DFT results

[scalar-relativistic MP2] isolated Ca⁰–Br⁰ atom pair, lowest state found, classical two-body scattering using the repulsive portion of V(R), COM collision energy (remark: not checked against measurements; less sure, as one determinant describes the pair poorly): σm at 100 eV = 4.26 Å², σm at 300 eV = 2.46 Å², σm at 1000 eV = 1.19 Å²
[DFT-PBEsol] Ta [Im-3m], surface step with line direction [1-10] on the (110) plane, unreconstructed monatomic step, vicinal (9 9 -2) surface, terrace width 14.8 Å, Ta atom with coordination number 13 (cutoff 3.41 Å): displacement u⊥ from the bulk lattice site (normal to the vicinal plane, positive outwards) = 0.13 Å, average bond length change relative to bulk = -0.2 %, occupied d-band center relative to the Fermi level = -1.77 eV
[r2SCAN+rVV10//rev-vdW-DF2] Al/Ni-terminated NiAl(110) with an adlayer of Ni atoms, lateral cell area: 0.94 nm² (remark: not checked against measurements; lies above a mixture of thinner and denser layers in rev-vdW-DF2; may include the slab's own magnetism): mean formation energy per adsorbate at 4.3 per nm², against Ni(s) = 0.82 eV, mean formation energy per adsorbate at 8.5 per nm², against Ni(s) = 0.56 eV, mean formation energy per adsorbate at 12.8 per nm², against Ni(s) = 0.44 eV
[DFT-PBEsol] polar Pca2₁ phase of HfO2 with 6.25 cat.% Ti, lattice-matched to the polar phase's (001) plane under -2% biaxial strain, own minimum-energy orientation, cation disorder from a single Hf30Ti2O64 SQS (remark: not checked against measurements): shortest pseudocubic lattice parameter = 4.899 Å, intermediate pseudo-cubic cell parameter = 5.114 Å, longest pseudocubic axis = 5.234 Å
[transition-state theory on HSE06-D3(BJ)//r2SCAN+rVV10] (0001) face of 4H-SiC with every outermost silicon atom terminated by a single OH, etch step (*C)3Si(OH) + HCl(g) → (*C)3SiCl + H2O(g) (HCl replacing OH), 0.98 nm² slab model (remark: r2SCAN+rVV10 missed its lab check on barriers; on the hexagonally stacked one of this polytype's two terraces; the saddle may be that of another motion): decadic logarithm of the barrier-crossing frequency per vacant site in s⁻¹ from the gas at 1 Torr and 25 °C = -38.6, decadic logarithm of the barrier-crossing frequency per vacant site in s⁻¹ from the gas at 1 Torr and 250 °C = -20.8, decadic logarithm of the barrier-crossing frequency per vacant site in s⁻¹ from the gas at 1 Torr and 600 °C = -11.3, log10 of the elementary-step rate constant in s⁻¹ from the adsorbed state at T = 25 °C = -33.8, log10 of the elementary-step rate constant in s⁻¹ from the adsorbed state at T = 250 °C = -14.0, log10 of the elementary-step rate constant in s⁻¹ from the adsorbed state at T = 600 °C = -3.4
[ωB97M-V/C-PCM//B3LYP-D4 with no outer waters] ligand exchange reaction [Au(H2O)4]³⁺ + C6H4N3⁻ → [Au(C6H5N3)(OH)(H2O)2]²⁺ + H2O in water, ligand, in any protonation state: benzotriazole (remark: the same calculation in ωB97M-V/SMD missed its lab check): base-10 logarithm of the binding constant K at 25 °C = 58.5
[ωB97M-V//ωB97X-D3(BJ)] polar dissociation of an isolated BOI molecule to BI⁺ and O⁻ by electron impact (remark: not checked against measurements): thermodynamic threshold (T = 0 K) = 16.35 eV
[DFT-PBEsol] H-terminated Si(100)-(2×1) (one H per dimer atom), band of the Si-H stretch of SiH bonded to three Si (2 modes per cell) at the reacting site before the step Si-H* + HfCp(NMe2)3 → Si-Hf(C5H5)(NMe2)2* + HNMe2, A_cell = 1.2 nm² (remark: not checked against measurements; rough, from few k-points): sum of the two in-plane components of the infrared intensity per cell = 38 km/mol
[PBE0-D3(BJ)//ωB97X-D3(BJ)] gas-phase dissociation GaBr3(NCMe) → GaBr3 + MeCN, NCMe: acetonitrile (remark: not checked against measurements): bond cleavage energy at 0 K = 0.83 eV
[B3LYP-D4/C-PCM] third intermediate in the aqueous cleavage of the Si-Si bond of SiH2(OH)-SiF3 (a cluster model of silicon) by F⁻, 3 further explicit waters, etchant at 1 mol/L, associative path; at this point: with the bond broken and a new group on the center: d(Si–Si) for the bond to the leaving group = 5.055 Å, Si–F bond distance (new bond) = 1.681 Å, new bond–leaving group bond angle = 140 degrees
[optB88-vdW//r2SCAN+rVV10] amorphous WO3 with 4.1 OH per nm² (a model of tungsten's native oxide), reaction Hf(MeCp)2Me(OMe) → Hf(MeCp)2(OMe)* + Me* (Hf(MeCp)2Me(OMe) = methoxo(methyl)bis(methylcyclopentadienyl)hafnium), 1.46 nm² cell (remark: not checked against measurements; one patch of a glass that a learned potential made): ΔEr for forming the adsorbed products from the non-interacting reactants = -2.07 eV
[RPBE on rescaled r2SCAN geometries] WN [Pm-3m], H(i), H absorbed from H2 gas into its preferred site, coordinated to 6 W (remark: not checked against measurements): solution energy E_sol excluding zero-point energy = 0.25 eV, dissolution energy with r2SCAN zero-point correction = 0.26 eV